First-principles data

Compound  Symmetry  System  Functional  Nearest-neighbor Ge-P distance (charge state 0) [Å]  Distance of the Ge atom from the lattice site, charge 0 [Å]  Nearest-neighbor Ge-P distance (charge state -1) [Å]  Distance of the Ge atom from the lattice site, charge -1 [Å]
InAlP2  P-4m2  Ge on In's site  DD-RSH-CAM  2.44  0.01  2.51  0.02